Formula	Space group	Case	Functional	Result	expt.
Cs2MnGaO4(OH)4	P1	NM calculation	r2SCAN+rVV10	crystallographic density Dx 3.62 g/cm³; E_coh 4.04 eV atom⁻¹	-
Mn2WGa	Fm-3m	-	r²SCAN	crystallographic density Dx 10.65 g/cm³; E_compound − E_competing phases 154 meV/atom; E_coh 4.31 eV atom⁻¹; density of states at the Fermi level 0.40 per eV per atom	-
Nb33B6N14	P321	-	GGA-PBEsol	crystallographic density Dx 8.18 g/cm³; E_compound − E_competing phases 41 meV/atom; density of states at the Fermi level 0.39 per eV per atom	-
Pd5As3	Amm2	-	r2SCAN+rVV10	crystallographic density Dx 9.31 g/cm³; E_compound − E_competing phases 48 meV/atom; E_coh 4.26 eV atom⁻¹; density of states at the Fermi level 0.47 per eV per atom	-
Sn2GeAs4	P1	-	r2SCAN+rVV10	crystallographic density Dx 6.38 g/cm³; E_compound − E_competing phases 75 meV/atom; E_coh 3.32 eV atom⁻¹; density of states at the Fermi level 0.26 per eV per atom	-
titanium diphosphide	Pnma	-	r2SCAN+rVV10	crystallographic density Dx 4.31 g/cm³; E_coh 4.92 eV atom⁻¹; density of states at the Fermi level 0.198 per eV per atom	TiP2 (phase not stated): density = 4.272 g/cm³ (X-ray)
NiAlAsSe	P3m1	-	r2SCAN+rVV10	crystallographic density Dx 5.29 g/cm³; E_compound − E_competing phases 111 meV/atom; E_coh 4.15 eV atom⁻¹; density of states at the Fermi level 0.25 per eV per atom	-
BaGa2O4	Imm2	-	r²SCAN	crystallographic density Dx 5.05 g/cm³; E_coh 5.15 eV atom⁻¹	-
cubic calcium titanium trioxide	-	-	r²SCAN	crystallographic density Dx 3.95 g/cm³; E_compound − E_competing phases 66 meV/atom; E_coh 6.43 eV atom⁻¹	CaTiO3 (perovskite, Pnma): density = 4 g/cm³ (specific gravity)
Cu6InP3	P4/nmm	-	r2SCAN+rVV10	crystallographic density Dx 6.81 g/cm³; E_compound − E_competing phases 47 meV/atom; E_coh 3.90 eV atom⁻¹; density of states at the Fermi level 0.35 per eV per atom	-
Ba2CrOsO6	P63mc	-	r²SCAN	crystallographic density Dx 7.56 g/cm³; E_compound − E_competing phases -40 meV/atom; E_coh 5.66 eV atom⁻¹	-
Au2GaSi2	P21/m	-	r²SCAN	crystallographic density Dx 8.93 g/cm³; E_compound − E_competing phases 10 meV/atom; E_coh 3.89 eV atom⁻¹; density of states at the Fermi level 0.25 per eV per atom	-